Computed values

[r2SCAN+rVV10] Ti(NMe2)4 adsorbed on Si0.5Ge0.5(100), with OH on each dimer's Si and H on its Ge, on alternate sides of the row, coverage 0.82 per nm², intact (remark: one random arrangement of the alloy): E_def,surf = 0.18 eV, molecular deformation energy on adsorption = 0.25 eV, interaction energy of the deformed adsorbate and surface = -1.46 eV, non-local van der Waals contribution to the adsorption energy = -0.59 eV